Computed values

r2SCAN+D3(BJ) predicts that the calcium magnesium oxide Ca2MgO3 in Immm has an average volume per atom of 12.2 Å3/atom.
PBEsol gives the Cu-In compound CuIn4 in P4/nbm an average volume per atom of 22.5 Å3/atom.
MACE-MPA-0 (machine-learned potential) predicts that LiCdInTeSe2 in P1 has an average volume per atom of 30.0 Å3/atom.
r2SCAN predicts that the Y-Rh-Au compound YRhAu2 in I-4m2 has an average volume per atom of 18.3 Å3/atom.
r2SCAN predicts that the radium magnesium fluoride Ra2MgF6 in I4/mmm has an average volume per atom of 15.8 Å3/atom.
r2SCAN predicts that the Zr-Ti-Al compound Zr2Ti2Al3 in Cmmm has an average volume per atom of 17.9 Å3/atom.
PBEsol predicts that the lithium silver gallium sulfide LiAgGa2S4 in I-4 has an average volume per atom of 20.3 Å3/atom.
HISS predicts that the Au-Ag-Li compound Au4Ag2Li3 in C2/m has an average volume per atom of 16.5 Å3/atom.